Computed values

Calculations on KTaO3 (space group Pm-3m) (-2% biaxial strain in the (001) plane) with PET-OMat-S (machine-learned potential) yield a total energy per atom referenced to zero strain of 15.94 meV atom⁻¹ and an avg. in-plane stress (+ = tension) of -10.28 GPa.
With optB88-vdW, we obtain for Ti₂PtPdSi₄ (space group Pm) (ε_[010] = +2%, uniaxial) an electronic density of states near the Fermi level (within about 0.2 eV) of 0.432 states/eV per atom.
Calculations on CdI2-type PtSe₂ (ε_[11̄00] = -2.4%, uniaxial) with PBE+D3(BJ) yield a frequency of the lowest Γ-point optical mode (negative values denote imaginary frequencies) of 156.5 cm^-1.
Calculations on SiSn (space group P3̄m1) with PBE yield a bulk modulus of 50 GPa.
With PBE, we obtain for MoPt₅ (space group Cm) (remark: doubtful: it includes the strain energy of another functional's geometry) a formation energy per atom of -0.1 eV per atom.
With WC, we obtain for wurtzite MgSe (space group P63mc) a computed electronic band gap of 2.5 eV. In experiments on MgSe (zinc blende, F-43m), the band gap is 4.05 eV (300 K).
Calculations on SrPbTi₂O₆ (space group Amm2) with revPBE yield a volume of 13 Å³/atom.
Calculations on LiYZr2O6 (space group Amm2) with SevenNet-0 (machine-learned potential) yield a frequency of the lowest Γ-point optical mode (negative values denote imaginary frequencies) of -184.4 cm^-1.
With LDA, we obtain for Pt3IrGe2Si2 (space group Pm) (+3% biaxial strain in the (010) plane) an electronic density of states near the Fermi level (within about 0.2 eV) of 0.258 states/eV per atom.
With PBE, we obtain for WMoO₆ (space group P4/n) (ε_[100] = -1.5%, uniaxial) (remark: doubtful: the result may have an error that comes from the set-up or the analysis) an electron effective mass m* of 0.26 m_e.
Calculations on Cd4SSe2Te (space group P3m1) with PET-OMat-S (machine-learned potential) yield a volume of 30 Å³/atom.
Calculations on AlVO₂Se₂ (space group P6̄m2) (under 6 GPa) with PBE+D3(BJ) (remark: doubtful) yield a spin polarization around the Fermi energy of -27.45 %.